First-principles data

## Li2SrPaCl8 (Cmmm)
r2SCAN+rVV10 shifted to the HSE06 gap results
refractive index at long wavelengths: 1.67
electronic permittivity: 2.77
refractive index at 589 nm: 1.69
birefringence at long wavelengths: 0.043
birefringence at 589 nm: 0.046
Abbe number: 48